{"formula": "olivine FeO4P", "case": "T/K = 600", "xc": "r²SCAN+U", "frequency ω at which the normalized cumulative κL of 100 nm grains reaches 50% [cm-1]": 87, "frequency ω at which the normalized cumulative κL of 100 nm grains reaches 90% [cm-1]": 242}
{"formula": "BrCuO2Sr2", "sg": "R-3m", "case": "T/K = 600", "xc": "r²SCAN", "frequency ω at which the normalized cumulative κL of 100 nm grains reaches 50% [cm-1]": 64, "frequency ω at which the normalized cumulative κL of 100 nm grains reaches 90% [cm-1]": 140}
{"formula": "γ-In2Se3", "sg": "P61", "case": "T/K = 300", "xc": "r²SCAN+rVV10", "frequency ω at which the normalized cumulative κL of 100 nm grains reaches 50% [cm-1]": 24, "frequency ω at which the normalized cumulative κL of 100 nm grains reaches 90% [cm-1]": 58}
{"formula": "P2PtS6", "sg": "R3", "case": "T/K = 300", "xc": "r²SCAN+rVV10", "frequency ω at which the normalized cumulative κL of 100 nm grains reaches 50% [cm-1]": 57, "frequency ω at which the normalized cumulative κL of 100 nm grains reaches 90% [cm-1]": 107}
{"formula": "ordered CaSe0.75S0.25", "sg": "P2/c", "case": "T/K = 600", "xc": "r²SCAN+rVV10", "frequency ω at which the normalized cumulative κL of 100 nm grains reaches 50% [cm-1]": 79, "frequency ω at which the normalized cumulative κL of 100 nm grains reaches 90% [cm-1]": 136}
{"formula": "Pt2Sc2O7", "sg": "Fd-3m", "case": "at 300 K", "xc": "r²SCAN", "frequency ω at which the normalized cumulative κL of 100 nm grains reaches 50% [cm-1]": 89, "frequency ω at which the normalized cumulative κL of 100 nm grains reaches 90% [cm-1]": 207}
{"formula": "NdO8RbW2", "sg": "C2/c", "case": "T/K = 300", "xc": "r²SCAN", "frequency ω at which the normalized cumulative κL of 100 nm grains reaches 50% [cm-1]": 59, "frequency ω at which the normalized cumulative κL of 100 nm grains reaches 90% [cm-1]": 332}
{"formula": "AgAl5Te8", "sg": "P-42m", "case": "at 600 K", "xc": "r²SCAN+rVV10", "frequency ω at which the normalized cumulative κL of 100 nm grains reaches 50% [cm-1]": 41, "frequency ω at which the normalized cumulative κL of 100 nm grains reaches 90% [cm-1]": 89}